First-principles data

MgO [Fm-3m], N on O's site next to Ti on Mg's site, charge +2, spin 1/2, about C2v symmetry, nucleus: O with 6 Mg at 2.09 to 2.16 Å, 2.91 Å from the atom with the most spin, mean of 2 alike / HSE / isotropic ¹⁷O hyperfine coupling a: -10.5 MHz / axial ¹⁷O hyperfine coupling b (A∥ = a + 2b): -9.40 MHz / quadrupole coupling eQVzz/h of ¹⁷O: -1.03 MHz / field-gradient asymmetry η: 0.25 / net spin on the atom (in its Voronoi cell): 0.054 electrons / net s spin on the atom (in its PAW sphere): 0.002 electrons